DFT results

Q: What does the study of a defect (r²SCAN, along one configuration coordinate) give for a substitutional molybdenum impurity at the vanadium site in MgV2O6 (magnesium vanadium oxide) [C2/m]?
A: The width of the defect's emission band at half its height, at 300 K is 0.48 eV and the defect's Huang-Rhys factor is 5.3.

Q: What does r2SCAN give for the (21-30) facet of Mo2Ni3Si (molybdenum nickel silicide) [P6_3/mmc]?
A: The work function is 4.49 eV.